DFT results

We ran r2SCAN, without spin-orbit coupling, over all directions on rhombohedral CsZr2(AsO4)3 in R-3c and found that its electron effective mass is 6.14 m0.
When monoclinic Ba3Ge2P4 in P2_1/c is calculated with HSE06 with spin-orbit coupling where it matters, over all directions, the electron effective mass is 0.81 m0.
When orthorhombic Au2(SeO3)2(SeO4) in Cmc2_1 is calculated with r2SCAN+rVV10, without spin-orbit coupling, over all directions, the electron effective mass is 0.54 m0.
We ran r2SCAN+U+rVV10, without spin-orbit coupling, over all directions on rhombohedral ZnTiF6 (zinc fluorotitanate) in R-3 and found that its electron effective mass is 15.22 m0.
We ran r2SCAN, without spin-orbit coupling, over all directions on tetragonal SrBi2Ta2O9 (SBT) in I4/mmm and found that its electron effective mass is 0.54 m0.
We ran r2SCAN+rVV10, without spin-orbit coupling, over all directions on double perovskite Cs2AgAsCl6 in Fm-3m and found that its electron effective mass is 0.36 m0.
When tetragonal Cu2BeSiS4 in I-42m is calculated with HSE06 with spin-orbit coupling where it matters, over all directions, the electron effective mass is 0.58 m0.
We ran r2SCAN, without spin-orbit coupling, over all directions on monoclinic BiScO4 in P2/c and found that its electron effective mass is 0.45 m0.
When delafossite silver aluminum oxide in R-3m is calculated with HSE06 with spin-orbit coupling where it matters, over all directions, the electron effective mass is 0.54 m0.
We ran HSE06 with spin-orbit coupling where it matters, over all directions on chalcopyrite silver aluminum diselenide in I-42d and found that its electron effective mass is 0.18 m0.
When hexagonal KZnP in P6_3/mmc is calculated with HSE06 with spin-orbit coupling where it matters, over all directions, the electron effective mass is 0.22 m0.
We ran HSE06 with spin-orbit coupling where it matters, over all directions on tetragonal Ag2ZnSnS4 (AZTS) in I-42m and found that its electron effective mass is 0.20 m0.
We ran r2SCAN, without spin-orbit coupling, over all directions on wurtzite lithium bromide and found that its electron effective mass is 0.42 m0.
We ran r2SCAN meta-GGA on tetragonal Zn3BeO4 in I-42m and found that its electron effective mass is 0.29 m0.
We ran r2SCAN, without spin-orbit coupling, over all directions on cubic Lu3Sb5O12 in I-43m and found that its electron effective mass is 2.91 m0.
When tetragonal CuIn2AsTe2 in I-4m2 is calculated with HSE06 with spin-orbit coupling where it matters, over all directions, the electron effective mass is 0.06 m0.